| crystal | symmetry | case | theory | remark | cleavage energy E_cl [J m⁻²] |
|---|---|---|---|---|---|
| Hg3AsSe3SI | P63mc | 2D sheet, layer count 2 | r2SCAN+D3(BJ) | - | 0.4 |
| CdI2-type PtSe2 | - | 2D sheet, layer count 4 | PBE | doubtful: it includes the strain energy of another functional's geometry | -0.2 |
| TiSnS4 | C2/m | sheet, 1 layer | PBE+D3(BJ) | - | 0.4 |
| Bi2Sb4Se3Te6 | C2/m | sheet, 2 layers | PET-OMat-S+D3(BJ) (machine-learned potential) | - | 0.4 |
| Ge2CO2 | I-4m2 | 2D sheet, 1L | SevenNet-0+D3(BJ) (machine-learned potential) | - | 0.5 |
| alpha-SnSe | Pnma | 2D sheet, 1L | rev-vdW-DF2 | doubtful | 0.5 |
| SnPtS4 | P2/m | 2D sheet, layer count 3 | PET-OMat-S+D3(BJ) (machine-learned potential) | - | 0.5 |
| 3R-MoSSe | - | 2D sheet, layer count 3 | PBE+D3(BJ) | - | 0.6 |
| GeBi2Te4 | R-3m | sheet, 2 layers | LDA | - | 0.3 |
| InS | P63/mmc | sheet, 3 layers | vdW-DF-C09 | - | 0.4 |
| α-SnO | P4/nmm | 2D sheet, layer count 4 | PBE+D3(BJ) | - | 0.6 |
| CdCl2-type CoCl2 | - | 2D sheet, 1L | r2SCAN+rVV10 | - | 0.2 |
| Janus SnSSe | - | 2D sheet, layer count 2 | SevenNet-0+D3(BJ) (machine-learned potential) | - | 0.3 |
| VSSe | P3m1 | sheet, 4 layers | PBE+D3(BJ) | - | 0.7 |
| CdCl2 | R-3m | 2D sheet, layer count 2 | PBE+D3(BJ) | - | 0.2 |
| ZnI2 | P42/nmc | 2D sheet, layer count 3 | SevenNet-0+D3(BJ) (machine-learned potential) | - | 0.2 |
| HfSn2S5Se | Cm | 2D sheet, 1L | PBE+D3(BJ) | - | 0.3 |
| Ga2TeSe | P63mc | sheet, 3 layers | r2SCAN+D3(BJ) | - | 0.3 |
| AlCl3 | C2/m | 2D sheet, layer count 2 | LDA | - | 0.2 |
| 1T-IrTe2 | - | 2D sheet, 1L | PBE+D3(BJ) | - | 1.1 |
| HfZrTi2Se8 | P2/m | sheet, 2 layers | PBE+D3(BJ) | - | 0.5 |
| 1T-HfS2 | P-3m1 | sheet, 1 layer | PET-OMat-S+D3(BJ) (machine-learned potential) | - | 0.4 |
| HfZrS4 | P2/m | 2D sheet, 1L | PBE+D3(BJ) | - | 0.4 |
| ZrSSe | P3m1 | 2D sheet, layer count 2 | PET-MAD-S 1.6+D3(BJ) (machine-learned potential) | - | 0.3 |
| Hf3Zr2S9Se | Cm | 2D sheet, 1L | r2SCAN+D3(BJ) | - | 0.3 |
| CdI2-type SnSe2 | - | 2D sheet, layer count 2 | CHGNet 0.3.0+D3(BJ) (machine-learned potential) | - | 0.4 |
| WMoO6 | Amm2 | 2D sheet, 1L | rev-vdW-DF2 | - | 0.3 |
| WMoS2Se2 | Cm | 2D sheet, layer count 3 | PBE+D3(BJ) | - | 0.6 |
| In2GaSe4 | P3m1 | 2D sheet, 1L | optB88-vdW | - | 0.3 |
| BN | P-6m2 | sheet, 4 layers | LDA | - | 0.2 |
| CoNiBr4 | C2/m | 2D sheet, 1L | LDA | - | 0.2 |
| GeSb2Se2Te2 | R3m | 2D sheet, 1L | rVV10 | - | 0.6 |